K₂BaTe [I4/mmm] | r²SCAN+rVV10 | net magnetic moment 0.0 μB per atom